Relaxed structures from a DFT study of Ti substituting for Co at the Σ3 (112)[1-10] symmetric tilt grain boundary in fluorite CoSi2

They can include metastable forms and reference structures, such as a clean host or a free molecule. Learned potentials proposed many of the starting structures, and made any amorphous part.

A slab (Co65Si132Ti), relaxed in r2SCAN with the first 27 atoms held:
198
Lattice="11.276 0 0 0 9.2068 0 0 0 36.63" pbc="T T F"
Si 0.942 2.056 15.955
Si 4.701 2.056 15.955
Si 8.459 2.056 15.955
Co 0.942 4.343 16.138
Co 4.701 4.343 16.138
Co 8.459 4.343 16.138
Si 0.942 6.712 16.061
Si 4.701 6.712 16.061
Si 8.459 6.712 16.061
Si 2.821 5.323 17.182
Si 6.58 5.323 17.182
Si 10.339 5.323 17.182
Co 2.821 7.716 17.198
Co 6.58 7.716 17.198
Co 10.339 7.716 17.198
Si 2.821 0.9 17.333
Si 6.58 0.9 17.333
Si 10.339 0.9 17.333
Si 0.942 2.677 18.299
Si 4.701 2.677 18.299
Si 8.459 2.677 18.299
Co 0.942 4.953 18.475
Co 4.701 4.953 18.475
Co 8.459 4.953 18.475
Si 0.942 7.269 18.515
Si 4.701 7.269 18.515
Si 8.459 7.269 18.515
Co 6.576 4.182 6.505
Co 10.358 4.181 6.506
Si 6.606 6.41 6.557
Si 10.325 6.409 6.557
Si 2.828 6.498 6.564
Si 0.953 4.984 7.447
Si 4.706 4.986 7.447
Co 0.947 7.268 7.404
Co 4.708 7.269 7.404
Co 8.465 7.285 7.432
Si 0.954 0.351 7.506
Si 4.697 0.351 7.507
Si 8.462 0.361 7.518
Si 8.467 4.973 7.454
Co 2.826 1.201 8.481
Co 6.578 1.204 8.458
Co 10.35 1.204 8.457
Si 2.821 3.448 8.484
Si 2.827 8.109 8.497
Si 6.579 8.107 8.479
Si 10.351 8.107 8.478
Si 6.592 3.451 8.587
Si 10.328 3.451 8.588
Si 0.951 1.938 9.602
Si 4.701 1.938 9.601
Si 8.464 1.943 9.595
Co 0.967 4.241 9.599
Co 4.679 4.241 9.597
Co 8.461 4.251 9.646
Si 0.945 6.542 9.575
Si 4.703 6.542 9.576
Si 8.461 6.541 9.588
Si 6.582 0.436 10.638
Si 10.342 0.437 10.638
Co 6.577 7.328 10.641
Co 10.348 7.329 10.64
Si 2.824 0.436 10.652
Si 2.825 5.019 10.674
Si 6.563 5.021 10.671
Si 10.361 5.022 10.671
Co 2.824 7.325 10.652
Si 0.946 8.102 11.724
Si 4.702 8.102 11.724
Si 8.462 8.099 11.716
Co 0.942 1.182 11.772
Co 4.707 1.182 11.772
Co 8.463 1.182 11.768
Si 0.945 3.479 11.771
Si 4.698 3.48 11.77
Si 8.459 3.474 11.794
Si 2.821 6.55 12.818
Si 6.58 6.552 12.813
Si 10.337 6.552 12.812
Si 2.824 1.945 12.86
Si 6.582 1.946 12.861
Si 10.341 1.946 12.861
Co 2.822 4.245 12.859
Co 6.576 4.247 12.857
Co 10.343 4.247 12.856
Si 0.941 0.433 13.917
Si 4.701 0.433 13.917
Si 8.459 0.432 13.914
Si 0.945 5.035 13.924
Si 4.7 5.035 13.924
Si 8.46 5.034 13.923
Co 0.941 7.327 13.89
Co 4.702 7.328 13.89
Co 8.459 7.327 13.888
Si 2.822 8.108 14.909
Si 6.582 8.108 14.909
Si 10.338 8.107 14.909
Si 2.821 3.574 15.024
Si 6.58 3.576 15.023
Si 10.338 3.575 15.023
Co 2.821 1.181 15.098
Co 6.581 1.181 15.098
Co 10.338 1.181 15.098
Co 2.821 1.868 19.334
Co 6.582 1.868 19.335
Co 10.337 1.868 19.335
Si 2.821 8.741 19.432
Si 6.581 8.74 19.431
Si 10.338 8.741 19.431
Si 2.821 4.191 19.54
Si 6.58 4.191 19.541
Si 10.338 4.191 19.541
Si 0.941 1.145 20.523
Si 4.701 1.144 20.523
Si 8.459 1.145 20.531
Si 0.944 5.732 20.596
Si 4.699 5.732 20.596
Si 8.46 5.731 20.595
Co 0.942 8.067 20.586
Co 4.701 8.067 20.586
Co 8.459 8.067 20.589
Si 2.822 2.64 21.59
Si 6.582 2.64 21.591
Si 10.339 2.641 21.591
Co 2.821 4.956 21.679
Co 6.576 4.959 21.675
Co 10.342 4.96 21.675
Si 2.821 7.263 21.678
Si 6.578 7.265 21.681
Si 10.339 7.266 21.682
Co 0.942 1.892 22.68
Co 4.702 1.892 22.68
Co 8.46 1.892 22.693
Si 8.458 4.185 22.733
Si 0.942 4.189 22.753
Si 4.699 4.189 22.752
Si 0.946 8.802 22.758
Si 4.698 8.802 22.758
Si 8.461 8.802 22.76
Si 2.822 1.133 23.787
Si 6.576 1.141 23.803
Si 10.342 1.141 23.803
Si 2.824 5.723 23.845
Si 6.574 5.731 23.84
Si 10.349 5.731 23.84
Co 2.822 8.027 23.848
Co 6.573 8.04 23.849
Co 10.347 8.041 23.851
Si 0.941 2.651 24.862
Si 4.705 2.651 24.862
Si 8.461 2.652 24.882
Co 0.947 4.949 24.929
Co 4.7 4.949 24.928
Co 8.462 4.948 24.884
Si 8.459 7.247 24.897
Si 0.94 7.254 24.938
Si 4.703 7.253 24.936
Co 2.823 1.871 25.964
Co 6.572 1.891 25.992
Co 10.35 1.892 25.992
Si 2.823 4.205 26.021
Si 6.596 4.198 25.995
Si 10.326 4.199 25.996
Si 2.822 8.786 25.994
Si 6.562 8.794 26.009
Si 10.357 8.794 26.011
Si 8.462 5.727 27.029
Si 0.94 1.135 27.064
Si 4.705 1.134 27.063
Si 8.46 1.154 27.058
Si 0.956 5.686 27.082
Si 4.692 5.687 27.082
Co 8.457 8.039 27.061
Co 0.955 8.008 27.159
Co 4.685 8.008 27.156
Si 2.825 2.628 28.019
Si 2.821 7.155 28.044
Si 6.569 2.683 28.146
Si 10.357 2.683 28.147
Co 6.606 4.997 28.165
Co 10.318 4.997 28.166
Si 6.599 7.235 28.165
Si 10.313 7.236 28.168
Co 2.824 4.942 28.284
Si 8.461 4.132 29.097
Si 8.466 8.839 29.126
Si 0.906 8.92 29.18
Si 4.748 8.917 29.178
Co 8.464 1.861 29.263
Co 0.994 1.957 29.267
Co 4.658 1.954 29.266
Si 0.806 4.281 29.261
Si 4.841 4.278 29.259
Si 6.554 1.119 30.132
Si 10.375 1.12 30.133
Si 2.827 0.773 30.332
Ti 2.823 3.319 30.399

A slab (Co65Si132Ti), relaxed in r2SCAN with the first 27 atoms held:
198
Lattice="11.276 0 0 0 9.2068 0 0 0 36.63" pbc="T T F"
Si 0.942 2.056 15.955
Si 4.701 2.056 15.955
Si 8.459 2.056 15.955
Co 0.942 4.343 16.138
Co 4.701 4.343 16.138
Co 8.459 4.343 16.138
Si 0.942 6.712 16.061
Si 4.701 6.712 16.061
Si 8.459 6.712 16.061
Si 2.821 5.323 17.182
Si 6.58 5.323 17.182
Si 10.339 5.323 17.182
Co 2.821 7.716 17.198
Co 6.58 7.716 17.198
Co 10.339 7.716 17.198
Si 2.821 0.9 17.333
Si 6.58 0.9 17.333
Si 10.339 0.9 17.333
Si 0.942 2.677 18.299
Si 4.701 2.677 18.299
Si 8.459 2.677 18.299
Co 0.942 4.953 18.475
Co 4.701 4.953 18.475
Co 8.459 4.953 18.475
Si 0.942 7.269 18.515
Si 4.701 7.269 18.515
Si 8.459 7.269 18.515
Si 2.823 7.446 6.118
Co 6.751 4.17 6.439
Co 10.174 4.168 6.441
Si 6.646 6.448 6.493
Si 10.279 6.445 6.495
Si 0.773 4.873 7.232
Si 4.878 4.879 7.234
Co 0.969 7.247 7.317
Co 4.679 7.25 7.314
Co 8.462 7.336 7.404
Si 0.93 0.372 7.496
Si 4.715 0.376 7.495
Si 8.46 0.401 7.497
Si 8.462 5.029 7.499
Ti 2.824 5.758 8.318
Co 6.574 1.219 8.442
Co 10.347 1.218 8.442
Si 2.817 3.31 8.401
Si 6.572 8.126 8.444
Si 10.35 8.124 8.446
Co 2.822 1.175 8.495
Si 2.823 8.221 8.526
Si 6.596 3.473 8.558
Si 10.323 3.473 8.56
Co 0.976 4.288 9.537
Co 4.665 4.29 9.531
Si 0.935 1.968 9.605
Si 4.71 1.969 9.604
Si 8.46 1.965 9.593
Co 8.46 4.279 9.649
Si 0.826 6.595 9.588
Si 4.82 6.599 9.585
Si 8.461 6.579 9.577
Si 6.587 0.462 10.629
Si 10.335 0.462 10.629
Co 2.823 7.278 10.589
Co 6.59 7.357 10.636
Co 10.331 7.357 10.637
Si 2.823 0.431 10.679
Si 6.562 5.021 10.668
Si 10.357 5.021 10.669
Si 2.821 4.956 10.773
Si 0.938 3.49 11.737
Si 4.704 3.491 11.734
Si 0.957 8.104 11.722
Si 4.688 8.104 11.722
Si 8.46 8.118 11.722
Co 0.943 1.188 11.766
Co 4.703 1.188 11.765
Co 8.461 1.2 11.768
Si 8.459 3.488 11.79
Co 6.568 4.253 12.849
Co 10.351 4.253 12.85
Si 2.821 6.556 12.799
Si 6.584 6.56 12.806
Si 10.333 6.559 12.806
Si 2.822 1.944 12.874
Si 6.58 1.952 12.862
Si 10.341 1.952 12.863
Co 2.822 4.234 12.873
Si 0.939 0.435 13.913
Si 4.703 0.436 13.913
Si 8.459 0.437 13.911
Si 0.946 5.035 13.931
Si 4.698 5.034 13.931
Si 8.46 5.035 13.918
Co 0.947 7.327 13.881
Co 4.696 7.327 13.881
Co 8.459 7.33 13.889
Si 2.822 8.105 14.908
Si 6.577 8.107 14.906
Si 10.343 8.107 14.906
Si 2.821 3.572 15.03
Si 6.579 3.577 15.018
Si 10.339 3.577 15.018
Co 2.822 1.172 15.102
Co 6.58 1.181 15.098
Co 10.338 1.18 15.099
Co 2.821 1.867 19.336
Co 6.579 1.868 19.337
Co 10.339 1.869 19.336
Si 2.821 8.74 19.431
Si 6.58 8.741 19.431
Si 10.339 8.741 19.431
Si 2.821 4.191 19.541
Si 6.58 4.192 19.541
Si 10.338 4.192 19.541
Si 0.942 1.146 20.529
Si 4.7 1.146 20.529
Si 8.459 1.147 20.528
Si 0.942 5.733 20.593
Si 4.701 5.733 20.593
Si 8.459 5.733 20.593
Co 0.941 8.069 20.587
Co 4.7 8.069 20.587
Co 8.459 8.069 20.587
Si 2.822 2.644 21.592
Si 6.581 2.644 21.592
Si 10.339 2.644 21.592
Co 2.821 4.963 21.674
Co 6.579 4.963 21.675
Co 10.338 4.963 21.675
Si 2.821 7.268 21.681
Si 6.579 7.269 21.681
Si 10.338 7.269 21.681
Co 0.942 1.9 22.687
Co 4.701 1.9 22.688
Co 8.46 1.899 22.688
Si 0.941 4.192 22.744
Si 4.699 4.192 22.744
Si 8.458 4.192 22.744
Si 0.942 8.808 22.756
Si 4.701 8.808 22.756
Si 8.46 8.808 22.756
Si 2.82 1.141 23.799
Si 6.579 1.141 23.799
Si 10.337 1.142 23.799
Si 2.823 5.732 23.841
Si 6.582 5.732 23.841
Si 10.341 5.732 23.841
Co 2.821 8.042 23.846
Co 6.58 8.043 23.846
Co 10.338 8.043 23.846
Si 0.944 2.655 24.879
Si 4.702 2.655 24.879
Si 8.461 2.655 24.879
Co 0.944 4.95 24.911
Co 4.703 4.949 24.911
Co 8.462 4.949 24.91
Si 0.941 7.251 24.913
Si 4.7 7.251 24.913
Si 8.459 7.251 24.913
Co 2.823 1.885 25.983
Co 6.581 1.885 25.983
Co 10.34 1.885 25.983
Si 2.823 4.195 26.006
Si 6.582 4.195 26.006
Si 10.34 4.195 26.006
Si 2.821 8.789 26.012
Si 6.58 8.789 26.012
Si 10.338 8.789 26.012
Si 0.942 1.136 27.055
Si 4.701 1.136 27.055
Si 8.46 1.135 27.055
Si 0.945 5.712 27.058
Si 4.704 5.712 27.058
Si 8.463 5.712 27.058
Co 0.94 8.014 27.099
Co 4.699 8.014 27.099
Co 8.457 8.014 27.098
Si 2.825 2.677 28.141
Si 6.584 2.677 28.141
Si 10.342 2.677 28.141
Co 2.825 4.984 28.183
Co 6.584 4.984 28.183
Co 10.342 4.984 28.183
Si 2.819 7.225 28.188
Si 6.577 7.225 28.188
Si 10.335 7.225 28.188
Si 0.945 4.135 29.139
Si 4.704 4.135 29.139
Si 8.463 4.134 29.139
Si 0.949 8.848 29.145
Si 4.708 8.848 29.145
Si 8.466 8.847 29.145
Co 0.947 1.868 29.246
Co 4.705 1.868 29.246
Co 8.464 1.867 29.246
Si 2.827 1.103 30.135
Si 6.585 1.103 30.135
Si 10.344 1.103 30.135
